crystal  symmetry  theory  result
PtPd3Si2  No. 26  HSE  calculated electronic band gap 0.00 eV
Pt2Sc  No. 12  r²SCAN  average net Bader charge per Sc atom 1.69 e; average net Bader charge per Pt atom -0.84 e